Calculated properties

crystal; system; method; remark; result
hydroxylated m-ZrO2(-111) slab carrying 4.5 bridging OH per nm²; "reaction O-H* + MoCl5 → O-MoCl4* + HCl at a full inhibitor layer of trimethoxy(propyl)silane (bound by Si(nPr)(OMe)3 + H* → SiC5H13O2* + CH4O; 2.3 per nm²), 1.33 nm² supercell"; rev-vdW-DF2//r2SCAN+rVV10; "not checked against measurements; a product has no bond to the surface, and might desorb; a surface atom is drawn up, over an unknown barrier; other bonds change too"; "reaction energy (from the separated reactants to the adsorbed products) -0.50 eV; reaction energy (from the separated reactants to the separated products) 0.10 eV"
elementary step Ru(cyclo[CCHCHCHCHCH])(CHD)* → Ru(CHD)* + cyclo[CCHCHCHCHCH]* over Ru(10-15); chd: 1,3-cyclohexadiene; rev-vdW-DF2; this method puts whole depositions too far uphill; reaction energy (each species adsorbed separately) -0.26 eV